| formula | symmetry | method | result |
|---|---|---|---|
| Ir3Ge | I4/mcm | r2SCAN meta-GGA | minimum Ir–Ge interatomic distance 2.48 Å |
| SrAcCrO4 | I4mm | r²SCAN+U | minimum Cr–O interatomic distance 1.96 Å; minimum Ac–O interatomic distance 2.47 Å; minimum Sr–O interatomic distance 2.52 Å |
| LiVPt6 | P4/mmm, tetragonal | r2SCAN meta-GGA | minimum Pt–Pt interatomic distance 2.72 Å; minimum V–Pt interatomic distance 2.72 Å; minimum Li–Pt interatomic distance 2.74 Å |
| ScZrNi10 | Pmmm | r2SCAN meta-GGA | minimum Ni–Ni interatomic distance 2.34 Å; minimum Sc–Ni interatomic distance 2.71 Å; minimum Zr–Ni interatomic distance 2.71 Å |
| K2H2Po | C2/c | r²SCAN+rVV10 | minimum H–H interatomic distance 0.75 Å; minimum K–H interatomic distance 3.38 Å; minimum K–Po interatomic distance 3.58 Å |
| Mg2Ag2Al | C2/c, monoclinic | r2SCAN meta-GGA | minimum Ag–Al interatomic distance 2.74 Å; minimum Mg–Ag interatomic distance 2.84 Å |
| Fe2GaCl8 | Cm, monoclinic | r²SCAN+U+rVV10 | minimum Fe–Cl interatomic distance 2.14 Å; minimum Ga–Cl interatomic distance 2.29 Å |
| Nb5Mo | Cmmm, orthorhombic | r2SCAN meta-GGA | minimum Nb–Mo interatomic distance 2.79 Å; minimum Nb–Nb interatomic distance 2.82 Å |
| Co2NiRhAl4 | R-3m, rhombohedral | r2SCAN meta-GGA | minimum Co–Al interatomic distance 2.46 Å; minimum Ni–Al interatomic distance 2.48 Å; minimum Rh–Al interatomic distance 2.52 Å |
| HfTaSnC | P-3m1, trigonal | r2SCAN meta-GGA | minimum Ta–C interatomic distance 2.20 Å; minimum Hf–C interatomic distance 2.27 Å; minimum Ta–Sn interatomic distance 2.96 Å |
| LiBaGaO3 | Cmcm | r2SCAN meta-GGA | minimum Ga–O interatomic distance 1.87 Å; minimum Li–O interatomic distance 1.94 Å; minimum Ba–O interatomic distance 2.75 Å |
| Sr5Pt2Ag2 | Cmce, orthorhombic | r2SCAN meta-GGA | minimum Pt–Pt interatomic distance 2.84 Å; minimum Sr–Pt interatomic distance 3.20 Å; minimum Sr–Ag interatomic distance 3.30 Å |
| CaLa2YRu | P4/mmm, tetragonal | r2SCAN meta-GGA | minimum La–Ru interatomic distance 2.79 Å; minimum Y–Ru interatomic distance 2.80 Å; minimum Ca–Y interatomic distance 3.95 Å |
| AcSiS3 | P2_1/c, monoclinic | r²SCAN+rVV10 | minimum Si–S interatomic distance 2.11 Å; minimum Ac–S interatomic distance 3.03 Å |
| Ag5In | R32 | r2SCAN meta-GGA | minimum Ag–Ag interatomic distance 2.93 Å; minimum Ag–In interatomic distance 2.93 Å |
| Ba2Mg3Zn6 | Cmmm | r2SCAN meta-GGA | minimum Zn–Zn interatomic distance 2.44 Å; minimum Mg–Zn interatomic distance 2.83 Å; minimum Ba–Zn interatomic distance 3.53 Å |